According to r²SCAN, Ta4CuGe in I422 has an unscreened plasma frequency of 3.51 eV, a root mean square (RMS) electron velocity on the Fermi surface of 3.87 ×10⁵ m/s, a ρ0λ product of 16.3 ×10⁻¹⁶ Ω m², a lowest plasma frequency ωp of 2.80 eV, an ωp,max of 4.61 eV and a ρλ product along the best axis of 9.28 ×10⁻¹⁶ Ω m².